When a Zn atom (bonded to 4 O at 1.95 to 2.08 Å) in amorphous InGaZnO4 of low density (5.24 g/cm³) (defect-free, quenched sample 1) is calculated with LAK on r2SCAN geometries (remark: such values missed their lab check; a learned potential made the glass), the nuclear quadrupole coupling constant C_Q of ⁶⁷Zn is -19.9 MHz.